Calculated properties

Calculations on the reaction Ru(cymene)(chd)* → Ru(cyclo[C(CH(CH3)2)CHCHC(CH2)CHCH])(chd)* + H* on Ru(0001) precovered with 10.1 H per nm² (1.59 nm² cell, chd: 1,3-cyclohexadiene, cymene: p-cymene) with harmonic transition-state theory on RPBE//rev-vdW-DF2 (remark: the search may have missed a lower arrangement of the layer; may be too fast, as any rise to the separated fragments isn't counted; the reactant is unbound in this method, so this means little) yield a log₁₀ of the forward rate constant kf (s⁻¹) at 200 °C of 10.5, a log₁₀ of the forward rate constant kf (s⁻¹) at 300 °C of 10.9 and a log₁₀ of the forward rate constant kf (s⁻¹) at 400 °C of 11.3.